Calculated properties

crystal & space group & case & theory & remark & result \\
\hline
TaMo$_{3}$ & R$\bar{3}$m & neutral Ta$_{Mo}$, 32-atom supercell, Ta-rich conditions & optB88-vdW & doubtful: it includes the strain energy of another functional's geometry & defect formation energy -0.25 eV \\
InGa2P2Sb & P3m1 & (11-20) surface, 6.1 Å film & revPBE & doubtful: it includes the strain energy of another functional's geometry & surface energy 0.31 J/m2 \\